Simulation summary

* Al₂O₃ film on the Si(001) substrate, Al atom (bonded to 4 O at 1.71 to 1.86 Å; 4.5 Å from the defect's centre; 3.2 Å into the amorphous Al2O3 from the interface) at a Si dangling bond (backed by two Si and one O) (charge 0; spin moment 1 μB; 0.6 Å into the Si from the interface) in a stack: PBEsol ΔSCF on HSE06 geometries (remark: atoms' shifts narrowly missed their lab check; one small model of the interface; the frozen core made Al's shifts 12% off in test molecules) Al 2p core-level shift in the initial-state approximation, with respect to the same atom in the absence of the defect 0.00 eV, final-state component of the Al 2p CLS vs. the same atom in the defect-free cell -0.05 eV